crystal & symmetry & method & result \\
\hline
CsAlF4·2H2O & C2/c & r²SCAN & K$_0$ 33 GPa \\
CoMg$_2$O$_6$W & No. 14 & r²SCAN+U & magnesium electric field gradient (V$_{zz}$) -1.81 ×10²¹ V/m²; (V$_{xx}$ − V$_{yy}$)/V$_{zz}$ at the Mg site 0.48; magnitude of the Mg quadrupole coupling constant 8.72 MHz; highest pure quadrupole resonance frequency of magnesium 2.51 MHz; cobalt electric field gradient (V$_{zz}$) 8.75 ×10²¹ V/m²; (V$_{xx}$ − V$_{yy}$)/V$_{zz}$ at the Co site 0.74 \\
NaAgS5 & P2/c & r²SCAN+rVV10 & energy offset between the first and second valence bands 0.01 eV \\
Dy$_3$NpRb$_4$S$_8$ & No. 166 & r²SCAN+rVV10 & average volume per atom 27.3 Å³/atom \\
Au$_2$BaY & No. 123 & r²SCAN & spectral width of the indefinite-permittivity range 0.00 eV; mean ε2 over 800–2500 nm (interband only, no Drude term) 25 \\
Ni$_3$Ta$_4$Te$_{16}$ & No. 12 & r²SCAN+rVV10 & N(E$_F$) including spin-orbit coupling 0.22 per eV per atom \\
Au7In2Ga2 & C2/m & r²SCAN & R(450 nm) 73 %; R(550 nm) 72 %; R(633 nm) 73 %; R(650 nm) 74 % \\
BiCoLa$_4$Sn & No. 63 & r²SCAN & imaginary part of the interband dielectric function at 3 eV 12; imaginary part of the interband dielectric function at 5 eV 9.0 \\
CdMgTe$_2$ & No. 156 & GW (G0W0 from r²SCAN) & theoretical energy gap 2.63 eV \\
CdCl2-type cadmium dibromide & No. 166 & r²SCAN+rVV10 & CBM effective mass 0.29 mₑ \\
Fe$_4$PdTa & No. 216 & r²SCAN with spin–orbit coupling & orbital magnetic moment of tantalum with spins along the a axis -0.055 μB; orbital magnetic moment of iron with spins along the a axis 0.055 μB; orbital magnetic moment of palladium with spins along the a axis 0.036 μB \\
MgMnSnF6 & P312 & r²SCAN+U & CBM effective mass 0.69 mₑ \\
Rb2AcNpO6 & Fm-3m & r²SCAN shifted to the HSE06 gap & direct optical absorption onset E$_{onset}$ at 10 μm⁻¹ 4.36 eV; coefficient of direct absorption for 589 nm light 0.00 per μm; ideal solar conversion efficiency of a 0.5 micron thick PV cell without phonon-assisted absorption 0.2 % \\
AlGaHgTe$_4$ & No. 82 & r²SCAN with spin–orbit coupling & SO split-off energy 0.82 eV; valence-band spin splitting Δ$_v$ 0.00 meV; spin-orbit-induced spin splitting in the conduction band 0.00 meV; conduction-band spin-splitting constant α 0.23 eV Å \\
CaW2Si2C & P4/mmm & r²SCAN & plasma energy 3.83 eV; RMS Fermi velocity 4.57 ×10⁵ m/s; resistivity–mean free path product (ρλ) 16.6 ×10⁻¹⁶ Ω m²; smallest principal plasma frequency 2.71 eV; largest principal plasma frequency 4.28 eV; resistivity × MFP along the best axis 13.5 ×10⁻¹⁶ Ω m² \\
HfIrPtRh & No. 47 & r²SCAN & unscreened Drude plasma energy 5.47 eV; lowest of the three principal unscreened plasma energies 5.24 eV; first (lowest) plasmon energy 13.67 eV; opaque-surface solar absorptance α$_{sol}$ 43 %; fraction of daylight transmitted by a 10-nm-thick film 27 %; spectral width of the indefinite-permittivity range 0.00 eV \\